Calculated properties

1. ScCo2C (P6222), at 2.5 GPa: mBEEF DOS within ~0.4 eV of EF 0.779 states/eV per atom
2. tetragonal CuCo2Al3 (I4/mmm, #139): HISS volume 11.5 Å³/atom
3. BaAgAuSiTe3Se (P1): WC orientationally averaged effective hole mass (harmonic average) 0.318 mₑ
4. InGaSSe (Pmn21), -2% biaxial strain in the (001) plane: r²SCAN unit cell dimension a 3.787 Å, b 4.797 Å, c-axis length 10.39 Å, density 5.201 g/cm³, nearest-neighbor distance averaged over all atoms 2.437 Å, shortest S–neighbor distance in the first coordination shell 2.371 Å